DFT results

- potassium platinum phosphide K2PtP2 (space group No. 63): SCAN (remark: doubtful) directional harmonic mean hole mass ⟨1/mh*⟩⁻¹ 0.407 m_0
- intermetallic LaY2Au2Zn (space group No. 107): r²SCAN+SOC formation energy -0.73 eV atom⁻¹
- ordered InSe0.25S0.75 (space group No. 8), -0.5% biaxial strain parallel to (100): rVV10 (remark: without LO-TO splitting) highest phonon wavenumber at q = 0 (without LO–TO splitting) 286 cm^-1
- K2ScCl5 (space group P4/mmm): SCAN+rVV10 (remark: doubtful) CBM effective mass 2.54 m_0
- In2MnCuF6 (space group Fm-3m): r2SCAN meta-GGA (remark: doubtful) formation energy -2.12 eV atom⁻¹
- ZrTi3B2S2 (space group No. 156): r²SCAN-L density of electronic states g(E) within roughly 0.2 eV on either side of the Fermi level 0.506 states/eV per atom
- niobium nickel silicide NbNi3Si4 (space group No. 146): DFT (PBEsol) cell volume per atom 12.5 Å^3/atom
- SrGa2B2O7 (space group R32): r2SCAN meta-GGA CBM effective mass 0.55 m_0